[HSE06 hybrid DFT] AlN (aluminum nitride), hafnium at the aluminum position next to the nitrogen vacancy, charge +1, spin 1/2, about Cs symmetry, nucleus: Al with 3 N at 1.88 to 1.91 Å, 3.01 Å from the atom with the most spin, mean of 2 alike (remark: the isotropic part lacks core polarization): a_iso(²⁷Al) = 143 MHz, ²⁷Al anisotropic hyperfine constant b (A∥ = a + 2b) = 13.6 MHz